Calculated properties

rev-vdW-DF2 run on layer of Mo adatoms on the Mo(110) surface, slab cell with a surface area of 1.12 nm² (remark: not checked against measurements; lies above a mixture of thinner and denser layers in rev-vdW-DF2) finished: integral formation energy per adsorbate at 3.6 nm⁻², Mo(s) reference = 0.69 eV, integral formation energy per adsorbate at 5.3 nm⁻², Mo(s) reference = 0.62 eV, integral formation energy per adsorbate at 7.1 nm⁻², Mo(s) reference = 0.44 eV, integral formation energy per adsorbate at 8.9 nm⁻², Mo(s) reference = 0.40 eV, integral formation energy per adsorbate at 10.7 nm⁻², Mo(s) reference = 0.26 eV, integral formation energy per adsorbate at 12.5 nm⁻², Mo(s) reference = 0.17 eV
optB88-vdW//rev-vdW-DF2 run on W(110) slab with an OH adsorbate layer, slab cell with a surface area of 1.14 nm² finished: E_form per adsorbate (mean, 12.3 nm⁻², reference states H2O(g), H2(g)) = -1.30 eV, E_form per adsorbate (mean, 14.1 nm⁻², reference states H2O(g), H2(g)) = -1.26 eV, E_form per adsorbate (mean, 14.9 nm⁻², reference states H2O(g), H2(g)) = -1.16 eV
r2SCAN+rVV10//rev-vdW-DF2 run on an adlayer of CH3C on Si-terminated TiSi(210) (axes b < c < a), 0.97 nm² cell (remark: not checked against measurements) finished: E_form per adsorbate (mean, 7.2 nm⁻², reference states CH4(g), H2(g)) = 2.20 eV, E_form per adsorbate (mean, 8.2 nm⁻², reference states CH4(g), H2(g)) = 2.26 eV
optB88-vdW//rev-vdW-DF2 run on acac-covered CoAl(110) with Al/Co termination, 0.91 nm² cell, acac: acetylacetonate (remark: not checked against measurements) finished: coverage-dependent average formation energy per adsorbate, θ = 1.1 nm⁻², relative to CH4, H2O and H2 in the gas phase = 3.41 eV